{"compound": "(0001)-oriented wurtzite-type Al0.86Sc0.14N between N-terminated WN(0001) electrodes at zero bias", "system": "8 cation planes thick, ordered alloy with zigzag chains of the rarer cation, NiAs-type WN strained to fit the film, abrupt single-domain model, at the interface that the polarization points toward", "method": "r²SCAN+rVV10", "remark": "not checked against measurements; an electrode reconstructed", "interfacial separation (outermost film cations to first electrode plane) [Å]": 1.85, "vertical buckling in the electrode's terminating layer at the interface [Å]": 0.11, "total Bader charge in the interface-side half of the electrode slab [e/nm²]": -6.82, "average net Bader charge of the outermost N in the film [e]": -2.27, "height of the film's outermost N atom relative to its last cation plane [Å]": -0.54}
{"compound": "moly disilicide (MoSi2)", "space_group": "I4/mmm", "system": "(001) cleavage through a layer of substitutional Pd on Mo sites, C11b structure with 2.44 Pd atoms per nm² (equivalently 1 per 4 2D primitive cells), neutral cell, separation between planes 1.33 Å apart, both faces terminated by Si, relaxed fracture surface with Pd on it", "method": "DFT-r2SCAN", "remark": "may depend on the slab's thickness", "vacuum work function (of the face with Pd) [eV]": 5.0}
{"compound": "(Li, Sc)-codoped w-ZnO with Li on 16.7% and Sc on 16.7% of cation sites", "system": "no applied stress, one quasirandom Zn32Li8Sc8O48 supercell, single-domain homogeneous reversal by way of the h-BN-type structure", "method": "DFT-r2SCAN", "remark": "not checked against measurements", "ΔEsw (switching barrier) [meV per formula unit]": 28.5, "energy offset of the reversed-polarization state from the starting state, without dopant migration [meV per formula unit]": 3.3, "spontaneous polarization Ps (half the switched charge along c) [μC cm⁻²]": 67.0}
{"compound": "polar orthorhombic hafnium(IV) oxide", "space_group": "Pca21", "system": "defect pair of an Al atom occupying a Hf lattice site and H at an interstitial site, charge -1, spin 1/2, about C1 symmetry, nucleus: Hf with 7 O at 2.05 to 2.44 Å, with the most spin", "method": "PBEsol on HSE06 geometries", "remark": "hardly checked against measurements for such a metal; this charge is never the stable one; the electron may be partly the host's own; the orbital term is left out, and may be large; the isotropic part lacks core polarization", "isotropic hyperfine coupling constant of ¹⁷⁷Hf [MHz]": 8.65, "dipolar ¹⁷⁷Hf hyperfine coupling constant T (A∥ = a_iso + 2T) [MHz]": 6.50}
{"compound": "wet-etch step in which aqueous NH2OH, reacting through its O, breaks the W-O bond of WO2(OH)-OWO2OH (cluster model for WO3)", "system": "3 additional explicit waters, etchant concentration 1 mol/L, via initial coordination of the entering group to the metal", "method": "PBE0-D3(BJ)/SMD//B3LYP-D4", "remark": "this method missed its lab check; the change with temperature is unreliable; the metal has fewer neighbors than in many solids, so may react far more easily than its film; the metal may hold too few waters; ωB97M-V's barriers on metals are below measured ones; forms with a further bridge, which can be much lower, were left out", "log10 of the reaction rate per bond in 1/s from the Eyring equation at 80 °C with 1 M etchant": 7.0}
{"compound": "a single H adatom on Pt(100)", "method": "RPBE", "remark": "not checked against measurements", "energy change on adsorbing an isolated atom on the surface (negative if bound) [eV]": -2.815}
{"compound": "aqueous [Ge(H3SiO4)(H2O)3]⁺ ion", "system": "seesaw, singlet, ligand bound by 1 O, protonated at O ×3; ligand, in any protonation state: silicate", "method": "B3LYP-D4/C-PCM with no outer waters", "r(O–H) for the most positive H [Å]": 0.973, "ZPVE [kJ mol⁻¹]": 320.1, "coordination number of Ge": 4}
{"compound": "Si substituting for Ti at the Σ3 (112)[1-10] symmetric tilt grain boundary in rock-salt TiN", "system": "one solute atom per 0.88 nm²", "method": "DFT-PBEsol", "remark": "not checked against measurements", "min E_seg vs. substitutional solute in bulk TiN (E_seg < 0: segregation favored) [eV]": -0.78}
{"compound": "NbCl5 on an initially clean (111) surface of CoSi2, topmost layers Si-Co-Si", "system": "not dissociated, surface concentration 0.91E14 cm-2", "method": "r²SCAN+rVV10", "remark": "not checked against measurements; partly dissociated, with a bond stretched by over 18%; at best metastable, as a reacted form is lower in r2SCAN+rVV10", "adsorption energy (negative if bound) [eV]": -2.05}
{"compound": "initially bare tetragonal SrTiO3(001), TiO2-ended, after adsorbing 9.9 HCl per nm²", "system": "1.21 nm² cell", "method": "r²SCAN+rVV10", "remark": "a rebuilt layer, which a real surface needn't reach; from a provisional projection", "average Ti-O back-bond ICOHP before surface modification (bonds that stay intact, surface Ti that receives 1 added Cl) [eV]": -4.84, "mean ICOHP per intact Ti–O back bond in the modified surface, surface Ti carrying 1 added Cl [eV]": -4.41}
{"compound": "gallium zinc oxide (amorphous, 2 Ga per 1 Zn)", "system": "Ga atom (bonded to 4 O at 1.80 to 1.91 Å), sample 3, generated by quenching, no defect introduced", "method": "DFT-r2SCAN", "remark": "such values missed their lab check; a learned potential made the glass", "C_Q (e²qQ/h) of ⁷¹Ga [MHz]": -19.8, "asymmetry parameter η of the electric field gradient tensor": 0.89}
{"compound": "diamond cubic elemental silicon", "system": "defect pair of a substitutional Sn dopant and a substitutional Zn dopant, most stable geometry for each charge state", "method": "DD-r²SCAN", "relaxation volume in charge state -1 with the Fermi level at the valence band maximum [Å3]": 12.5, "trace of the relaxation volume tensor for q = -1, EF at the CBM [Å3]": 15.3, "formation energy shift per percent of tensile biaxial (001) strain, q = -1, at EF = EV [meV/%]": -98, "strain derivative of the defect formation energy for uniaxial stress along [110] (tensile strain positive), charge state -1, EF at the VBM, minimum over defect orientations [meV/%]": -77, "maximum strain derivative of the defect formation energy over orientations, uniaxial tension along [110], charge state -1, Fermi level at the VBM [meV/%]": -15}